Crystal, System, Functional, Remark, "EB(Hf 4f7/2) (adsorbate-free surface E_vac = 0, calibrated to one experimental line) [eV]"
clean (001)-oriented monoclinic HfO2 surface, "surface Hf atom (bonded to 4 O, and to Cl of the adsorbate; 0.9 Å below the adsorbate-free surface's top heavy atom) beside intact adsorbed SiMe3Cl, surface concentration Γ = 0.95 nm⁻²", PBEsol ΔSCF on r2SCAN+rVV10 geometries, "its lab check passed, but had no case like this; the surface is metastable, as it has a lower form; its calibration, in a metal, may not carry over; at best metastable, as a reacted form is lower; a bond of the surface opens; less sure for a transition metal in a compound", 22.02